Simulation summary

ScAgGe (P-62m)
functional: r²SCAN
formation energy per atom: -0.6 eV per atom